DFT results

Calculations on Ca3LaTa4C2N6(01-12) surface (R-3m, no. 166) with r2SCAN yield a surface formation energy of 1.02 J/m2. With r²SCAN+rVV10, we obtain for CsAgSe(21-30) surface (P63/mmc, no. 194) a surface formation energy of 0.42 J/m2. With r2SCAN, we obtain for RbCuHfS3(010) surface (Cmcm, no. 63) a surface formation energy of 0.33 J/m2. Calculations on Bi3NbO7(011) surface (C2221, no. 20) with r2SCAN yield a surface formation energy of 0.58 J/m2.